Calculated properties

When H1 Rb1 Se1 Zn1 (R-3m, No. 166) is calculated with HSE06, the theoretical band gap is 2.9 eV.